Calculated properties

Formula	Case	Method	Remark	Result
t-Hf0.5Zr0.5O2 (110) slab in vacuum (P42/nmc, 2 cation layers)	indexed with a = 3.6 Å, b = 3.6 Å, c = 5.2 Å, Hf and Zr on alternating planes, each surface with 2 × (2 F in place of one O) per 26 Å²	r²SCAN+rVV10	not checked against measurements; the film left that phase as it relaxed, and what it became depends on the search	cation layer 1 effective coordination number (layers numbered from the surface, mean of top and bottom) 6.9
unsupported (-111) nanosheet comprising 8 cationic layers of m-ZrO2 (P21/c)	surface oxygen replaced by fluorine (2 F per O), 4 O exchanged per side per 44 Å²	r²SCAN+rVV10	not checked against measurements	cation layer 1 effective coordination number (layers numbered from the surface, mean of top and bottom) 6.6; cation layer 2 effective coordination number (layers numbered from the surface, mean of top and bottom) 6.8; cation layer 3 effective coordination number (layers numbered from the surface, mean of top and bottom) 6.7; cation layer 4 effective coordination number (layers numbered from the surface, mean of top and bottom) 6.7
Pca2_1 HfO2 (101) slab in vacuum (8 cation layers)	clean slab at -1.5% equibiaxial strain, polar axis along [001], surfaces named for the initial (as-cut) polarization direction	r²SCAN+rVV10	not checked against measurements; the film left that phase as it relaxed, and what it became depends on the search	ECN of cation layer 1 from the P+ surface 4.8; ECN of cation layer 2 from the P+ surface 6.1; ECN of cation layer 3 from the P+ surface 6.2; ECN of cation layer 4 from the P+ surface 6.0; ECN of cation layer 5 from the P+ surface 6.0; ECN of cation layer 6 from the P+ surface 6.2
unsupported (100) thin film of I41/amd anatase TiO2 with a thickness of 3 metal-atom layers	pristine surface	r²SCAN+rVV10	not checked against measurements; it may have no barrier to the lower form; only metastable	cation layer 1 effective coordination number (layers numbered from the surface, mean of top and bottom) 4.4; cation layer 2 effective coordination number (layers numbered from the surface, mean of top and bottom) 5.2